Computed values

## monoclinic Th₄PNAs₂O₂ (Pm)
DFT-PBEsol results
effective mass of electrons: 0.66 mₑ